DFT results

- NaLiBa2H6 in P4/mmm, Ca substituting for Na, 1 in 4: r2SCAN+D3(BJ) (remark: doubtful) total spin magnetic moment of the cell 0.001 μ_B, maximum local spin moment 0.000 μ_B